Computed values

1. silicon (100)-(2×1) with a single chlorine on each dimer atom, etch step (*Si)2GeCl2 + Cl2(g) → (*Si)GeCl3 + *SiCl (Cl2 breaking the Ge-Si back bond; once the site has reacted with 1 Cl2; Ge in place of the reacting Si atom), in-plane supercell area: 1.18 nm2: r2SCAN+rVV10 (remark: includes the strain of a crowded layer) ZPE correction to E_a (from the adsorbed state) 0.00 eV, ΔZPE of the transition state relative to the separated reactants 0.01 eV, ZPE correction to the adsorption energy before reaction 0.01 eV, ZPE(product) − ZPE(separated reactants) 0.04 eV